scandium orthoaluminate [R3c], tin atom occupying an aluminum lattice site, on 1 of 8 sublattice sites / LDA (remark: doubtful: it includes the strain energy of another functional's geometry) / substitution energy: 6.9 eV
In2Al3Sb5 [Cm], lead atom occupying an aluminum lattice site (site 1 of 3), on 1 of 9 sublattice sites / PET-OMat-S+D3(BJ) (machine-learned potential) / substitution energy: 0.8 eV
TaNbN [P31m], carbon atom occupying a nitrogen lattice site (site 1 of 2), on 1 of 9 sublattice sites / PBEsol / substitution energy: 1.2 eV
Ti5C2N3 [C2/m], lead atom occupying a titanium lattice site (next to 4 C and 2 N), on 1 of 15 sublattice sites / PET-OMat-S (machine-learned potential) / substitution energy: 9.1 eV
VFeCoGe [F-43m], chromium atom occupying a vanadium lattice site, on 1 of 8 sublattice sites / PET-OMat-S (machine-learned potential) / substitution energy: 0.6 eV
InAl3O6 [R3], zirconium atom occupying an aluminum lattice site (site 1 of 3), on 1 of 12 sublattice sites / r2SCAN (remark: doubtful: it includes the strain energy of another functional's geometry) / substitution energy: 1.6 eV
rocksalt lithium fluoride, sodium atom occupying a lithium lattice site, on 1 of 16 sublattice sites / PBEsol / substitution energy: 1.0 eV
Sc2InGaO6 [R3], cadmium atom occupying a gallium lattice site, on 1 of 4 sublattice sites / r2SCAN / substitution energy: 4.0 eV
CuTi2S4 [I41/amd], platinum atom occupying a titanium lattice site, on 1 of 8 sublattice sites / MACE-MPA-0 (machine-learned potential) / substitution energy: 3.2 eV
hexagonal Li3P [P63/mmc], Cd substituting for Li (9-fold site), under +2% of biaxial strain in the (0001) plane, 1 in 54 / PBE+D3(BJ) (remark: doubtful: it includes the strain energy of another functional's geometry) / substitution energy: 1.3 eV
Cd2MgS3 [P3m1], chlorine atom occupying a sulfur lattice site (next to 1 Cd and 3 Mg), on 1 of 12 sublattice sites / PET-OMat-S+D3(BJ) (machine-learned potential) / substitution energy: 0.4 eV
ScInAl2O6 [R3], cadmium atom occupying an aluminum lattice site (site 1 of 2), on 1 of 8 sublattice sites / r2SCAN (remark: doubtful: it includes the strain energy of another functional's geometry) / substitution energy: 7.9 eV
CuCr2Se4 [I41/amd], iron atom occupying a copper lattice site, on 1 of 4 sublattice sites / PBE / substitution energy: 0.6 eV
strontium metasilicate [Pm-3m], antimony atom occupying a silicon lattice site, on 1 of 8 sublattice sites / PBEsol+D3(BJ) (remark: doubtful: it includes the strain energy of another functional's geometry) / substitution energy: 6.9 eV
RbAu4In2 [I4/mcm], cesium atom occupying a rubidium lattice site, on 1 of 4 sublattice sites / PBE (remark: doubtful: it includes the strain energy of another functional's geometry) / substitution energy: 0.2 eV
SnSiC2 [I-42d], lead atom occupying a tin lattice site, on 1 of 8 sublattice sites / r²SCAN+rVV10 (remark: doubtful: it includes the strain energy of another functional's geometry) / substitution energy: 1.5 eV